{"compound": "(0001)-oriented wurtzite ZnO between shorted (111)-oriented aluminum electrodes", "system": "8 cation planes thick, fcc Al strained to fit the film, single domain", "method": "PBEsol with a finer k-mesh on r2SCAN+rVV10 geometries", "remark": "the same calculation in r2SCAN+rVV10 missed its lab check; an electrode reconstructed; an interface reacted; sensitive to the k-mesh; carriers spilled into the film in r2SCAN+rVV10, so barriers and fields reflect a pinned band edge, not the interface; includes any change in the interface's bonding", "change in electron Schottky barrier height on polarization reversal (P away from minus toward the electrode) [eV]": -0.08}
{"compound": "polar Pca2_1 HfO2(001) slab between the N faces of two ZrN(111) electrodes shorted together", "system": "8 cation planes thick, rock-salt ZrN strained to fit the film, abrupt single-domain model, polarization counted from cubic fluorite", "method": "TASK on r2SCAN+rVV10 geometries", "remark": "the same calculation in r2SCAN+rVV10 missed its lab check; the electrode is strained by up to 6.9%; an electrode reconstructed; includes any change in the interface's bonding", "change in electron Schottky barrier height on polarization reversal (P away from minus toward the electrode) [eV]": -1.33}
{"compound": "shorted FeCAP made of (001)-oriented Pca21 Hf0.5Zr0.5O2 and Mo(110) electrodes", "system": "8 cation planes thick, ordered alloy, bcc Mo strained to fit the film, abrupt single-domain model, polarization counted from cubic fluorite, with 1 O removed for each outermost cation at its top interface, at the bottom electrode", "method": "RPBE on r2SCAN+rVV10 geometries", "remark": "the same calculation in r2SCAN+rVV10 missed its lab check; includes any change in the interface's bonding", "change in electron Schottky barrier height on polarization reversal (P away from minus toward the electrode) [eV]": -0.10}
{"compound": "tetragonal-phase (P4mm) PbTiO3(001) with RuO2-terminated SrRuO3(001) top and bottom contacts shorted together", "system": "17 cation planes thick, ending in PbO, at -3% biaxial strain, cubic perovskite SrRuO3 strained to fit the film, abrupt single-domain model", "method": "RPBE on r2SCAN+rVV10 geometries", "remark": "the same calculation in r2SCAN+rVV10 missed its lab check; sensitive to spin; carriers spilled into the film in r2SCAN+rVV10, so barriers and fields reflect a pinned band edge, not the interface; includes any change in the interface's bonding", "change in electron Schottky barrier height on polarization reversal (P away from minus toward the electrode) [eV]": 1.79}